Computed values

Cs6OTeBr2 in R3 | r2SCAN+rVV10 | theoretical density 4.04 g/cm3 | cohesive energy 2.81 eV per atom
CrMoCN in No. 160 | DFT-r2SCAN | magnetization M 0.0 μB per atom
ScHTe in P-6m2, start: r²SCAN | G0W0 from r2SCAN | lowest direct r2SCAN+G0W0 bandgap 1.46 eV | minimum direct gap minus fundamental gap from G0W0 on top of r2SCAN 0.04 eV
Cr2Rb3H9 in No. 160 | DFT-r2SCAN | average volume per atom 16 A^3/atom
OsNbTa in No. 107 | DFT-r2SCAN | shear modulus G 94 GPa | modulus of elasticity in tension 253 GPa
NiVNb in No. 166 | DFT-r2SCAN | theoretical density 8.08 g/cm3 | decomposition energy (negative if stable) 0 meV atom⁻¹ | cohesive energy 5.43 eV per atom | DOS(E_F) 0.90 per eV per atom
NbGeSb in No. 129 | DFT-r2SCAN | shear modulus G 91.6 GPa | modulus of elasticity in tension 223 GPa
AgYSb2 in No. 129 | DFT-r2SCAN | magnetization M 0.0 μB per atom
La2Tc3O9 in P-3m1 | DFT-r2SCAN | theoretical density 6.53 g/cm3 | decomposition energy (negative if stable) 57 meV atom⁻¹ | cohesive energy 6.14 eV per atom
CrCdF5 in No. 15 | r2SCAN+U | E_f -2.8 eV per atom
Cs3OCN in No. 161 | DFT-r2SCAN | calculated electronic band gap 1.3 eV
CuScGe in No. 160, no spin | DFT-r2SCAN | E_f -0.6 eV per atom